Computed values

compound	symmetry	system	theory	remark	result	experiment
SnWSe$_5$ (tin tungsten selenide)	P1, triclinic	-	r²SCAN+rVV10	-	E$_f$ -0.41 eV/atom	-
LiReO$_4$ (lithium rhenium oxide)	P6$_3$mc, hexagonal	-	r2SCAN	-	ρ 2.84 g/cm^3; decomposition energy (negative if stable) 20 meV per atom; cohesive energy per atom 5.39 eV/atom	LiReO4 (P-1): density 4.81 g/cm³
(1$\bar{1}$2)-oriented CdBr$_2$Cl$_3$ surface	P$\bar{1}$, triclinic	-	r²SCAN+rVV10	-	surface formation energy 0.19 J m-2	-
FeCoAs2	Cm	-	r2SCAN	-	net spin moment 0.00 μ_B/atom	-
Cu$_6$W$_4$O$_{15}$ (copper tungsten oxide)	C2/m, monoclinic	-	HSE06	-	V/N 13.5 A^3/atom	-
BaPd$_3$Si$_5$ (barium palladium silicide)	C2, monoclinic	-	r2SCAN	-	net spin moment 0.00 μ_B/atom	-
Mo3Al4B2	Cmcm	-	r2SCAN	-	net spin moment 0.00 μ_B/atom	-
V$_2$BeP (vanadium beryllium phosphide)	P2$_1$/m, monoclinic	(012) surface plane	r2SCAN	-	surface formation energy 2.09 J m-2	-
K$_2$BaBi$_3$MnFe$_5$O$_{15}$	P$\bar{1}$, triclinic	-	r2SCAN	-	V/N 15.1 A^3/atom	-
CuAl2-type Mn$_2$B	-	-	r2SCAN	-	largest local moment 2.62 μB; spontaneous magnetization 0.03 T; Fermi-level spin polarization magnitude 39 %; energy by which FM order is favored over the best competing order -277 meV per magnetic atom	-
Mg$_2$Cd$_3$S$_5$ (magnesium cadmium sulfide)	C2/m, monoclinic	-	r²SCAN+rVV10	-	E$_f$ -1.11 eV/atom	-
Ti3Nb2Fe3Ru2Sb5	Imm2	(130) surface	PBEsol	-	work function 3.92 eV	-
La$_2$NiSnS$_6$ (lanthanum nickel tin sulfide)	P2$_1$/c, monoclinic	-	r²SCAN+rVV10	-	net spin moment 0.00 μ_B/atom	-
AgInCr$_4$Se$_8$ (silver indium chromium selenide)	F$\bar{4}$3m, cubic	-	HSE06 fit to orders, Monte Carlo	-	Curie point from an HSE06 fit to magnetic orderings 173 K	Ag0.5In0.5Cr2Se4 (alloy): Curie temperature 50 K
Fe$_3$(PO$_4$)(OH)$_6$·3H$_2$O	R3m, rhombohedral	-	r²SCAN+U+rVV10	-	E$_f$ -1.40 eV/atom	-
ε-Ag3Sn	Pmmn	-	r²SCAN+rVV10	-	net spin moment 0.00 μ_B/atom	-
orthorhombic SnLaSbO6	Pna21, no. 33	-	r²SCAN+rVV10	-	net spin moment 0.00 μ_B/atom	-
SrZr2NbN5	P21/c	-	r2SCAN	-	net spin moment 0.00 μ_B/atom	-
CuIrO3	P2/m	-	r2SCAN	-	largest local moment 0.57 μB; spontaneous magnetization 0.00 T; Fermi-level spin polarization magnitude 0.00 %; energy by which FM order is favored over the best competing order -51 meV per magnetic atom	-
BaLaV$_4$As$_4$ (barium lanthanum vanadium arsenide)	P4/mmm, tetragonal	u: 6.1, j: 0.8, double counting: fixed, bands: pbesol, kelvin: 750	PBEsol+DMFT at 750 K with U = 6.1 eV, J = 0.8 eV and a fixed double counting	-	smaller of the magnetic-ion shares of the valence and conduction band edge states in DMFT, taken as 0 when no gap exists or a wide band sets it 0.00 %	-
YPtCrO$_5$ (yttrium platinum chromium oxide)	Pmn2$_1$, orthorhombic	-	r²SCAN+U	-	E$_f$ -2.29 eV/atom	-
CuMgNiO3	Cm	-	r²SCAN+U	-	ρ 5.69 g/cm^3; decomposition energy (negative if stable) 46 meV per atom	-
Cs$_3$LiGe$_4$ (cesium lithium germanide)	Pnma, orthorhombic	-	HSE06	-	E$_f$ -0.26 eV/atom	-
B$_6$S	R$\bar{3}$m, rhombohedral	-	diffusion Monte Carlo on cohesion (with LDA's fixed nodes)	-	DMC cohesive energy 5.84 eV/atom	-
ScInN2	P2/m	-	r2SCAN	-	ρ 5.82 g/cm^3; decomposition energy (negative if stable) 144 meV per atom; cohesive energy per atom 5.00 eV/atom	-
intermetallic YCo$_{10}$Al$_2$	Immm, orthorhombic	-	r2SCAN	-	ρ 7.44 g/cm^3; decomposition energy (negative if stable) 85 meV per atom; cohesive energy per atom 4.64 eV/atom; DOS at E$_F$ 0.76 per eV per atom	-
W$_3$O$_4$Se$_2$	P6$_3$/m, hexagonal	-	r²SCAN+rVV10	-	V/N 15.4 A^3/atom	-
TiRu$_3$B$_2$ (titanium ruthenium boride)	Pm, monoclinic	-	r2SCAN	-	V/N 11.4 A^3/atom	-
WRe$_4$OsC$_4$ (tungsten rhenium osmium carbide)	P$\bar{6}$m2, hexagonal	-	the RPA on the bulk modulus (on r²SCAN's orbitals)	-	B$_0$ (RPA) 408 GPa	-
(210)-oriented inverse spinel MnFe$_2$O$_4$ surface	P4$_1$22, tetragonal	-	r²SCAN+U	-	surface formation energy 1.22 J m-2	-
Ag4TeO5	P-1	(02-1) surface	r2SCAN	may be polar	surface formation energy 0.57 J m-2	-
Mg$_7$MnV$_2$O$_{10}$ (magnesium manganese vanadium oxide)	C2/m, monoclinic	-	r²SCAN+U	-	bulk modulus 169 GPa	-